Computed values

trigonal K3Bi4Te8 (space group P-3m1), (0001)-oriented surface
functional: r²SCAN
surface formation energy: 0.10 J/m^2